Simulation summary

We ran binary-encounter-Bethe (BEB) theory on G0W0 levels//ωB97X-D3(BJ) on gaseous InMe(nBu) (name: butyl(methyl)indium) (remark: not checked against measurements) and found that its electron-impact ionisation rate coefficient for Maxwellian electrons at kT = 2 eV is 1.1e-15 m³/s, its electron-impact ionisation rate coefficient for Maxwellian electrons at kT = 3 eV is 6.4e-15 m³/s, its electron-impact ionisation rate coefficient for Maxwellian electrons at kT = 5 eV is 3.3e-14 m³/s and its electron-impact ionisation rate coefficient for Maxwellian electrons at kT = 10 eV is 1.5e-13 m³/s.

When a C atom (in C2H6Al; bonded to 3 H and Al; one of 2 alike) of the adsorbed product of the step N-H* + AlMe3 → N-AlMe2* + CH4 on TiN(111), with a full layer of NH in the places of the next N (coverage 1.08 per nm²) is calculated with RPBE ΔSCF on r2SCAN+rVV10 geometries (remark: its lab check passed, but had no case like this; an idealized termination; the product may have lower forms; the hole is probably overscreened in this small cell), the C 1s core-level binding energy (CLBE, Fermi-level reference, aligned to one measured peak) is 283.94 eV.

When GaAlAs2 (P-4m2) with Zn on 12.5% of the Al sites (1.4×10²¹ cm⁻³) (ordered alloy, periodic array of neutral dopants, at the undoped r2SCAN lattice, no spin-orbit coupling) is calculated with LAK on r2SCAN geometries (remark: not checked against measurements), the number of free holes per dopant atom is 1.

We ran r2SCAN+rVV10 on polar orthorhombic (Pca21) Hf<sub>0.5</sub>Zr<sub>0.5</sub>O<sub>2</sub> with N on 3.12% of the anion sites and compensating vacancies on 1.56% of the O sites ((111) epitaxial film, 0% biaxial strain, alloy modeled by one Hf<sub>16</sub>Zr<sub>16</sub>O<sub>61</sub>N<sub>2</sub> SQS) and found that its mass density is 8.200 g/cm3 and its effective frequency of the polar lattice vibrations is 311 cm-1.

We ran ωB97M-V/SMD//B3LYP-D4 on Ge-Ge bond cleavage in Ge(GeH<sub>3</sub>)(OH)<sub>2</sub>-GeH<sub>3</sub> (a cluster model of germanium) by HF<sub>2</sub>⁻ in aqueous solution (6 additional explicit water molecules, 1 M etchant, associative mechanism) (remark: this method missed its lab check) and found that its ΔG<sub>RC</sub> relative to isolated reactants (T = 25 °C) is 19.4 kJ mol⁻¹, its free energy of activation from the separated reactants to the first transition state at 25 °C (Ge–F bond formation with 2 hydrogen transfers) is 63.8 kJ mol⁻¹, its relative free energy ΔG of the adduct IM1 at 25 °C (separated reactants taken as zero) is 36.2 kJ mol⁻¹, its ΔG(separated reactants → TS2) for Ge–Ge bond cleavage at 25 °C is 123.1 kJ mol⁻¹, its relative free energy of the bond-cleaved second intermediate bearing a new group on its center (25 °C, sum of isolated reactants set to zero) is 115.1 kJ mol⁻¹ and its ΔG<sub>PC</sub> relative to isolated reactants (T = 25 °C) is 7.0 kJ mol⁻¹.

We ran DFT-HSE06 on vanadium (V, which isn't a vacancy) on B's site in zinc-blende BP in F-43m and found that its distance between V and its nearest neighbor P in the 0 charge state is 2.19 angstrom and its V dopant offset from the lattice site at q = 0 is 0.13 angstrom.

When Ni substituting for Si at an undissociated screw dislocation in elemental silicon (Si) in Fd-3m (Burgers vector 1/2⟨110⟩, line along ⟨110⟩, core structure: glide set, reconstructed with a double period, one defect per 15.4 Å of line) is calculated with DFT-r2SCAN, the nearest-neighbour distance of Ni in the bulk, charge state -1 is 2.25 angstrom, the Löwdin charge of Ni in the bulk, charge state -1 is 0.61 e and the local magnetic moment of Ni in the bulk host, charge state -1 (Hirshfeld partitioning) is 1.00 μB.

We ran rev-vdW-DF2 on the reaction Ru(chd)(CO)3(g) + 1/2 O2(g) → Ru(s) + C6H6(g) + 3 CO(g) + H2O(g) (chd: 1,3-cyclohexadiene) (remark: this method missed its lab check, putting depositions too far uphill) and found that its ΔE<sub>elec</sub> of reaction is 0.18 eV, its Gibbs reaction energy at 200 °C, all gases at 1 bar each is -2.43 eV, its Gibbs reaction energy at 300 °C, all gases at 1 bar each is -2.93 eV and its Gibbs reaction energy at 400 °C, all gases at 1 bar each is -3.42 eV.